Simulation summary

Q: What does DFT-HSE06 give for C2H12ClNNa2O8P2 (space group P21/m)?
A: The calculated least direct gap is 6.98 eV and the calculated band gap with spin-orbit coupling is 6.98 eV.